DFT results

formula  system  theory  remark  calculated direct gap Eg,dir [eV]
SnGeSe2  freestanding sheet  DFT-PBE  doubtful: the k-points may have missed a band edge, or a crossing of bands  1.251